We ran r2SCAN on RuO2 (space group P42/mnm, No. 136) (rutile-type structure, in tension along [100], other stresses relaxed) and found that its elastic modulus E in the small-strain limit is 95 GPa.

When BN (space group P63mc) (wurtzite structure, in tension along [10-10], other stresses relaxed) is calculated with r2SCAN, the elastic modulus E in the small-strain limit is 952 GPa.